First-principles data

With r2SCAN meta-GGA, we obtain for the (001) facet of pyrite-type ruthenium(IV) sulfide (5.6 Å thick film) an electron affinity (EA) of 4.0 eV.

With DFT-LDA, we obtain for a (100) thin film of zirconium oxide (roughly 8 angstroms thick) an electron affinity (EA) of 4.1 eV.